| Crystal | System | Theory | Remark | Result |
|---|---|---|---|---|
| sliding α-In2Se3 vdW bilayer (outer cation planes fourfold coordinated, initial stacking AbBcA BaCcB, final stacking AbBcA CbAaC) | stacking order: bottom → top, anions: uppercase | optB86b-vdW | not checked against measurements; a layer's own planes slip at some shifts, so it may keep its form only by symmetry; sensitive to the choice of valence shells; a change to the β form may be easier than sliding | interlayer sliding barrier 24.03 meV per unit cell; interlayer slip barrier per unit interface area 1.694 meV/Å^2 |
| bilayer of α-In2Se3-type Ga2Se3 (fourfold side down) sliding from AbBcA BaAcB to AbBcA CbBaC stacking | stacking order: bottom → top, anions: uppercase | rev-vdW-DF2 | not checked against measurements; rough, as the gap is nearly or fully closed; sensitive to the choice of valence shells; a change to the β form may be easier than sliding | sliding barrier (out of AbBcA BaAcB stacking) 16.73 meV per unit cell; sliding barrier per area (out of AbBcA BaAcB stacking) 1.332 meV/Å²; sliding barrier (out of AbBcA CbBaC stacking) 16.18 meV per unit cell |
| a parallel bilayer of HfSe2 on GaSe sliding from AbbA BcA to AbbA CaB stacking | sites lettered from the bottom, anions in capitals, strained to a common lattice | r²SCAN+rVV10 | not checked against measurements | sliding barrier (out of AbbA BcA stacking) 19.89 meV per unit cell; sliding barrier per area (out of AbbA BcA stacking) 1.633 meV/Å²; sliding barrier (out of AbbA CaB stacking) 7.76 meV per unit cell |
| a parallel bilayer of MoS2 sliding from AbA BcB to AbA CaC stacking | under a vertical pressure of 2 GPa, sites lettered from the bottom, anions in capitals | optB86b-vdW | not checked against measurements; sensitive to the choice of valence shells | interlayer sliding barrier 27.33 meV per unit cell; interlayer slip barrier per unit interface area 3.158 meV/Å^2; maximum interlayer shear stress 872 MPa |